Simulation summary

C (carbon) [Fd3̄m], substitutional magnesium impurity next to a substitutional nitrogen impurity, charge state 0, Cs symmetry, close to C3v by PBEsol at r2SCAN's lattice => mean distance from N to 3 C neighbours (for the defect's N) 1.480 Å